With DD-PBE0, we obtain for O interstitial in 10:1:1 (In:Ga:Zn) amorphous In-Ga-Zn oxide (site that forms a peroxide in charge state 0, with one O bonded to Zn at 2.10 Å and In at 2.28 Å and the other to In at 2.18, 2.19 and 2.37 Å, E_F at the CBM, relative to ½O₂) (remark: a learned potential made the glass; not checked against measurements, and a related check on crystals missed; one site in one model) a formation energy (charge 0) of 1.06 eV.
Calculations on the SiHI–TiSi₂(131) adsorption system (Strukturbericht C54 substrate, Si/Ti termination, Miller indices in the a < b < c setting) with r2SCAN+rVV10//rev-vdW-DF2 (remark: the same calculation in rev-vdW-DF2 missed its lab check) yield a formation energy (against SiH4(g), HI(g) and H2(g)) of -2.74 eV.
Calculations on CH₃C(C)CH* on Mo(110) with r2SCAN+rVV10//rev-vdW-DF2 (remark: the same calculation in rev-vdW-DF2 missed its lab check) yield a formation energy (against CH4(g) and H2(g)) of 2.79 eV.
Calculations on CH₃C(CH)CHC(C)CH₂* on Ru(101̄5) with RPBE//rev-vdW-DF2 (remark: the same calculation in rev-vdW-DF2 missed its lab check) yield a formation energy (against CH4(g) and H2(g)) of 7.19 eV.
Calculations on interstitial Cl in non-crystalline InGaZnO₄ (site optimized at q = -1 to chloride, Cl bound to In, Ga and Ga neighbors at 2.50, 2.58 and 2.68 Å respectively, ε_F at the CBM, Cl chemical potential from ½Cl₂) with DD-PBE0 (remark: a learned potential made the glass; not checked against measurements; one site in one model; includes a lasting rearrangement of the glass) yield a formation energy (charge -1) of -1.09 eV.
Calculations on Rh(CH₂CHCH₂)(CO)* on Rh(211) with rev-vdW-DF2 (remark: this method missed its lab check) yield a formation energy (against Rh(s), CH4(g), H2O(g) and H2(g)) of 2.41 eV.
With optB88-vdW//rev-vdW-DF2, we obtain for CH₃C(CH)OH(ads) on CoSi₂(111) with Si termination (remark: the same calculation in rev-vdW-DF2 missed its lab check) a formation energy (against CH4(g), H2O(g) and H2(g)) of 2.65 eV.
Calculations on SiHF2 adsorbed on W(110) with r2SCAN+rVV10//rev-vdW-DF2 (remark: the same calculation in rev-vdW-DF2 missed its lab check) yield a formation energy (against HF(g), SiH4(g) and H2(g)) of -4.64 eV.
Calculations on SiI₂N(C(CH₃)(NCH₃))(CH₃) adsorbed at the δ-Ni₂Si(100) facet terminated by nickel atoms (cell edges ordered b < a < c) with rev-vdW-DF2 (remark: this method missed its lab check; some starts fell apart, so it may be short-lived) yield a formation energy (against CH4(g), NH3(g), SiH4(g), HI(g) and H2(g)) of -0.31 eV.
With optB88-vdW//rev-vdW-DF2, we obtain for CH₃C(CH₂)N on Si-terminated hexagonal MoSi₂(101̄1) (remark: the same calculation in rev-vdW-DF2 missed its lab check) a formation energy (against CH4(g), NH3(g) and H2(g)) of 1.92 eV.
With rev-vdW-DF2, we obtain for Co/Si-terminated CoSi(100) with adsorbed CNH₂ (remark: this method missed its lab check) a formation energy (against CH4(g), NH3(g) and H2(g)) of 1.61 eV.
Calculations on Cl interstitial in 1:1:2 (In:Ga:Zn) amorphous In-Ga-Zn oxide (at a site hosting a chloride anion at q = -1, Cl coordinated to two Zn (2.29 Å, 2.46 Å), E_F = E_C, ½Cl₂ reference) with r²SCAN (remark: a learned potential made the glass; not checked against measurements; one site in one model) yield a formation energy (charge -1) of -0.91 eV.
Calculations on CF₂C(O)CC(CF₃)O* on Ir(211) with r2SCAN+rVV10//rev-vdW-DF2 (remark: the same calculation in rev-vdW-DF2 missed its lab check) yield a formation energy (against H2O(g), CH4(g), HF(g) and H2(g)) of 8.77 eV.